First-principles data

HISS predicts that a Ga dangling bond (backed by two As and one O) with Ge in place of the Ga near the interface of Al2O3 on Ga-terminated GaAs(001) (depth 0.7 Å in GaAs from interface 1, upper cation-terminated GaAs(001)/Al₂O₃ interface) (remark: one site in one model; a hybrid's energy for a metal is a doubtful reference; not checked against measurements) has a passivation reaction energy (negative if exothermic) exchanging atoms with Ge and α-Ga (Fermi level at mid-gap of GaAs) of 0.84 eV.
r2SCAN+rVV10 predicts that an antiparallel bilayer of H-WTe2 on SnS2 in AbC AcA stacking (sites labeled bottom to top, uppercase for anions and lowercase for cations, strained to the same lattice parameter) (remark: not checked against measurements; rough, as the gap is nearly or fully closed) has a valence band edge E_v(K) relative to the vacuum above the top surface of -4.965 eV, a fraction of the VBM state localized on layer 1 from the bottom of 1 %, a fraction of the VBM state localized on layer 2 from the bottom of 99 %, a CB edge position (M point) vs. top vacuum level of -4.825 eV, a contribution of layer 1 from the bottom to the conduction band minimum of 93 % and a contribution of layer 2 from the bottom to the conduction band minimum of 7 %.
RPBE//r2SCAN+rVV10 gives the reaction Ga(C2H5)3(g) → Ga(C2H5)2* + C2H5* (dissociative adsorption) at the two atoms of one dimer (bare As and bare As) on bare AlAs (001) slab with a c(4×4)β surface reconstruction (dimer in the middle position of its block, in-plane cell area 1.28 nm²) (remark: r2SCAN+rVV10 missed its lab check on barriers) an activation barrier from the adsorbed state of 1.22 eV, an E_TS − E(separated reactants) of 1.60 eV and an overall reaction barrier, maximum energy rise from any state to a subsequent state of 1.60 eV.
r2SCAN+rVV10 predicts that Nb2 cluster on freestanding monolayer MoS₂ with one in 16 top S atoms missing (most stable flat-lying geometry) (remark: the flat form isn't level) has a minimum Nb-Nb interatomic distance in the cluster of 2.20 Å, a shortest distance to a surface S atom of 2.41 Å, a q_B(cluster) of 1.36 e, a cluster-projected net spin moment, Hirshfeld scheme of 0.0 μB and a metal–support adhesion energy of the whole cluster, with the free cluster held in its adsorbed shape (positive if bound) of 6.58 eV.
r2SCAN + T-matrix predicts that Ba on the C site in 4H-SiC (4H, C(h) site, charge state +2, 2 unpaired electrons) (remark: not checked against measurements; the defect's scattering is probably a little low; a charged defect's resonance can depend on the cell's size; leaves out scattering by the defect's spin or reorientation) has a lowest-lying phonon scattering resonance frequency, phase-shift derived, sharp or broad of 2.8 THz.
r2SCAN meta-GGA predicts that an O atom (bonded to 4 In; to 3 In without the defect; 3.88 Å from the defect) at an O vacancy (charge +2; the missing O was bonded to 3 In and 1 Zn; nearest metals Zn at 2.1 Å, In at 2.4 Å, In at 2.5 Å, In at 3.0 Å and Zn at 3.7 Å) in indium zinc oxide (amorphous, 2 In per 1 Zn) (remark: such values missed their lab check; a learned potential made the glass; includes a lasting rearrangement of the glass; the sign means little, as η is near 1) has a ¹⁷O quadrupolar coupling constant C_Q of 1.78 MHz and an asymmetry parameter η of the electric field gradient tensor of 0.91.
RPBE at r2SCAN's lattice gives the O-Cd pair (O_P–Cd_Ga) in zinc-blende GaP (Cs-symmetric defect, net charge -2) an average O–Ga bond length (2 bonds of the defect O, 64-site supercell, single k-point) of 1.911 Å.
HSE06 hybrid DFT gives the vacancy-N pair (V_Ga–N_O) in β-Ga₂O₃ (#12) (with the Ga site 4-coordinated by O (⟨d⟩ = 1.84 Å) and the O site 3-coordinated by Ga (⟨d⟩ = 1.87 Å), net spin moment 0 μ_B at q = +2, 1 μ_B at q = +1) (remark: one charge is never the lowest (negative U); the same atoms are lower as another defect; it has rearranged away from the named sites) a generalised configuration coordinate offset ΔQ between the +2 and +1 charge states of 2.88 amu^½ Å and a maximum displacement of any atom between the q = +2 and q = +1 geometries of 0.20 Å.
TASK predicts that an N vacancy near the interface of Si₃N₄ on the polar faces of Al₀.₂₅Ga₀.₇₅N (d = 5.9 Å from interface 2 into Al₀.₂₅Ga₀.₇₅N, (0001̄) N-face of Al₀.₂₅Ga₀.₇₅N abutting Si₃N₄, NN: 2 Al + 2 Ga) (remark: one site in one model; the same calculation in HSE06 missed its lab check) has an effective correlation energy U_eff at charge state 0 of 0.39 eV.
PBEsol on r2SCAN geometries gives Zn on Ta's site in amorphous Ta4N (mean over sites) (remark: not checked against measurements; a learned potential made the glass; sites were chosen for an easy hop of the host's atom) a dopant–vacancy pair binding energy, adjacent Ta vacancy, positive if attractive of 0.01 eV, a migration barrier into a neighboring Ta vacancy of 0.39 eV and a difference in vacancy-mediated diffusion activation energy from Ta self-diffusion, taken as barrier difference less vacancy binding energy of -0.39 eV.
ωB97X-D3(BJ) predicts that the transition state of the gas-phase ligand exchange MoCp2Cl2 + Al(CH3)3 → Mo(CH3)Cp2Cl + Al(CH3)2Cl (singlet PES) (remark: spin-contaminated) has an absolute value of the imaginary frequency of 40 cm^-1, a sum of Hirshfeld charges on the atoms of the first reactant of 0.47 e and a magnitude of the summed atomic spin populations of the first reactant of 0.00.
r2SCAN+rVV10 gives reconstructed, F-bearing fluorinated wurtzite ZnO(101̄0) after substitution of F for O (3.0 O sites per nm², 2 F per site) (A = 1.34 nm² per surface cell) (remark: a rebuilt layer, which a real surface needn't reach; from a provisional projection) an average ICOHP of intact back bonds to F and O before modification, for surface Zn that bonds to 1 added F of -1.95 eV.